Computed values

HSE12+SOC run on Ge3C (#115) (remark: doubtful: it includes the strain energy of another functional's geometry) finished: energy of mixing from Ge and C in the Fd-3m structure = 573.1 meV/atom
vdW-DF-cx run on Te (#69) finished: density of states within about 0.4 eV of the Fermi level = 0.686 states/eV per atom, highest zone-centre vibration of the computed cell = 135.2 cm⁻¹
r²SCAN run on Bi2Sb4As3Se3 (P-1) finished: volume = 26.3 Å³/atom
r2SCAN+D3(BJ)-ATM run on TaMo3 (#71), +1.5% shear strain between [010] and [001] finished: density of states within about 0.2 eV of the Fermi level = 0.438 states/eV per atom, mean Fermi velocity = 7.637 10⁵ m/s, energy relative to the unstrained cell = 1.721 meV/atom, shear stress = 2.320 GPa
GGA-PBEsol run on Zr3TiSe8 (#8) finished: bulk modulus = 68 GPa
r2SCAN+SOC run on Cd3Pt4Li (I4/mmm), on the lattice of Cd3Pt4In finished: calculated band gap = 0.00 eV
r2SCAN+D3(BJ) run on 1T-PtS2 (P-3m1), -3% biaxial strain in the (10-10) plane finished: lowest optical phonon at the zone centre (negative if imaginary) = 307.2 cm⁻¹
SCAN run on CdHgMn2Te4 (#156) (remark: not the ground state; doubtful: it includes the strain energy of another functional's geometry) finished: formation energy = -0.38 eV/atom
MS2 run on ZnSO4 (#82) finished: calculated smallest direct gap = 5.585 eV
r²SCAN run on La2CoSn (R3m) finished: lattice constant a = 4.618 Å, lattice constant c = 16.59 Å, density = 7.406 g/cm³, mean distance to the nearest neighbour = 2.894 Å
GGA-PBEsol run on Sn2GeSe3 (#156), -1.6% biaxial strain in the (11-20) plane finished: lowest optical phonon at the zone centre (negative if imaginary) = -29.40 cm⁻¹
PET-OMAD-S (machine-learned potential) run on Sc2ZnAl (#123) finished: bulk modulus = 75 GPa
DD-PBE0 run on BeZn3S2Se2 (Cmm2), -1% biaxial strain in the (001) plane finished: calculated smallest direct gap = 3.386 eV
GGA-PBEsol run on HfRuNiAl (#216) finished: volume = 14.4 Å³/atom
r²SCAN run on Pd2B (#58), -1% uniaxial strain along [001] finished: lowest optical phonon at the zone centre (negative if imaginary) = 95.47 cm⁻¹
GGA-PBEsol run on NiSi2 (#225), +2.25% shear strain between [110] and [001] finished: lowest optical phonon at the zone centre (negative if imaginary) = 300.6 cm⁻¹
MACE-MPA-0 (machine-learned potential) run on VTiSi (#139) finished: elastic constant C44 = 89.82 GPa, Poisson's ratio (Hill average) = 0.290
r²SCAN run on CrMn2Ni (#225) (remark: doubtful) finished: lowest optical phonon at the zone centre (negative if imaginary) = 148.9 cm⁻¹
rev-vdW-DF2 run on AgGaZn5 (#123) (remark: doubtful) finished: density of states within about 0.2 eV of the Fermi level = 0.305 states/eV per atom
HSE run on permingeatite (Cu3SbSe4) (remark: doubtful) finished: calculated smallest direct gap = 0.262 eV; vs experimental value: band gap 0.31 eV (300 K, reported gaps scatter widely, probably defects, absorption)
LDA run on HfLi3CuZn (#160) finished: density of states within about 0.2 eV of the Fermi level = 0.255 states/eV per atom
r2SCAN+D3(BJ) run on Ca2VO3 (#71) (remark: doubtful) finished: hole mass (harmonic mean over directions) = 4.797 m_e
r²SCAN run on Y2HfTi3Ir4 (#21), -0.8% uniaxial strain along [100] (remark: without LO-TO splitting) finished: highest zone-center phonon frequency = 326 cm-1
r²SCAN run on Rh3Cu (#123) finished: density = 11.67 g/cm³, mean distance to the nearest neighbour = 2.628 Å, lattice constant a = 2.693 Å, lattice constant c = 7.303 Å, mean distance from the Rh site to its 12 nearest neighbours = 2.661 Å